Calculated properties

Ag2CdCl4 [I-42m] | r2SCAN+rVV10 | mean atoms-in-molecules (AIM) basin volume for Ag: 23.1 Å3 | mean atoms-in-molecules (AIM) basin volume for Cd: 19.7 Å3 | mean atoms-in-molecules (AIM) basin volume for Cl: 29.2 Å3
Ca2Cu5Al5 [Pmmm] | r2SCAN meta-GGA | mean atoms-in-molecules (AIM) basin volume for Ca: 13.5 Å3 | mean atoms-in-molecules (AIM) basin volume for Cu: 19.7 Å3 | mean atoms-in-molecules (AIM) basin volume for Al: 14.4 Å3
Fe5Co4Ge [C2/m, no. 12] | r2SCAN meta-GGA | mean atoms-in-molecules (AIM) basin volume for Fe: 10.9 Å3 | mean atoms-in-molecules (AIM) basin volume for Co: 11.7 Å3 | mean atoms-in-molecules (AIM) basin volume for Ge: 13.9 Å3
Mn2Pt9Zn [P4/mmm, no. 123] | r2SCAN meta-GGA | mean atoms-in-molecules (AIM) basin volume for Mn: 9.5 Å3 | mean atoms-in-molecules (AIM) basin volume for Pt: 16.6 Å3 | mean atoms-in-molecules (AIM) basin volume for Zn: 9.8 Å3
Gd6OsO12 [R-3, no. 148] | r2SCAN meta-GGA | mean atoms-in-molecules (AIM) basin volume for Gd: 14.6 Å3 | mean atoms-in-molecules (AIM) basin volume for Os: 10.5 Å3 | mean atoms-in-molecules (AIM) basin volume for O: 14.1 Å3
Sr2MgGeN [P4/mmm, no. 123] | r2SCAN meta-GGA | mean atoms-in-molecules (AIM) basin volume for Sr: 19.6 Å3 | mean atoms-in-molecules (AIM) basin volume for Mg: 8.2 Å3 | mean atoms-in-molecules (AIM) basin volume for Ge: 46.0 Å3 | mean atoms-in-molecules (AIM) basin volume for N: 23.1 Å3
Zr3VTe8 [C2/m] | r2SCAN+rVV10 | mean atoms-in-molecules (AIM) basin volume for Zr: 14.8 Å3 | mean atoms-in-molecules (AIM) basin volume for V: 12.2 Å3 | mean atoms-in-molecules (AIM) basin volume for Te: 39.1 Å3
Rb2Sc2NpS6 [C2/m] | r2SCAN+rVV10 | mean atoms-in-molecules (AIM) basin volume for Rb: 27.9 Å3 | mean atoms-in-molecules (AIM) basin volume for Sc: 10.2 Å3 | mean atoms-in-molecules (AIM) basin volume for Np: 18.8 Å3 | mean atoms-in-molecules (AIM) basin volume for S: 31.7 Å3
CaRh2Si [P63/mmc, no. 194] | r2SCAN meta-GGA | mean atoms-in-molecules (AIM) basin volume for Ca: 12.9 Å3 | mean atoms-in-molecules (AIM) basin volume for Rh: 20.7 Å3 | mean atoms-in-molecules (AIM) basin volume for Si: 12.4 Å3
Nb2PdSe5 [C2/m, no. 12] | r2SCAN meta-GGA | mean atoms-in-molecules (AIM) basin volume for Pd: 18.5 Å3 | mean atoms-in-molecules (AIM) basin volume for Nb: 13.6 Å3 | mean atoms-in-molecules (AIM) basin volume for Se: 25.7 Å3
C38H24Co2N6O10 [P-1] | r2SCAN+rVV10 | mean atoms-in-molecules (AIM) basin volume for N: 12.9 Å3 | mean atoms-in-molecules (AIM) basin volume for H: 5.4 Å3 | mean atoms-in-molecules (AIM) basin volume for Co: 10.5 Å3 | mean atoms-in-molecules (AIM) basin volume for C: 9.4 Å3 | mean atoms-in-molecules (AIM) basin volume for O: 15.8 Å3
La3RhSi3 [C2/m, no. 12] | r2SCAN meta-GGA | mean atoms-in-molecules (AIM) basin volume for La: 24.6 Å3 | mean atoms-in-molecules (AIM) basin volume for Rh: 21.6 Å3 | mean atoms-in-molecules (AIM) basin volume for Si: 23.6 Å3
NaAg2PuCl6 [R-3] | r2SCAN+U | mean atoms-in-molecules (AIM) basin volume for Na: 9.2 Å3 | mean atoms-in-molecules (AIM) basin volume for Ag: 20.3 Å3 | mean atoms-in-molecules (AIM) basin volume for Pu: 20.6 Å3 | mean atoms-in-molecules (AIM) basin volume for Cl: 31.9 Å3
CrPt12Sn3 [P4/mmm, no. 123] | r2SCAN meta-GGA | mean atoms-in-molecules (AIM) basin volume for Cr: 9.7 Å3 | mean atoms-in-molecules (AIM) basin volume for Pt: 17.1 Å3 | mean atoms-in-molecules (AIM) basin volume for Sn: 13.4 Å3
Y3VPd12 [P4/mmm, no. 123] | r2SCAN meta-GGA | mean atoms-in-molecules (AIM) basin volume for Y: 13.1 Å3 | mean atoms-in-molecules (AIM) basin volume for V: 10.4 Å3 | mean atoms-in-molecules (AIM) basin volume for Pd: 17.9 Å3
Sr2Pd12Cu5 [R-3m, no. 166] | r2SCAN meta-GGA | mean atoms-in-molecules (AIM) basin volume for Sr: 17.6 Å3 | mean atoms-in-molecules (AIM) basin volume for Pd: 17.8 Å3 | mean atoms-in-molecules (AIM) basin volume for Cu: 12.1 Å3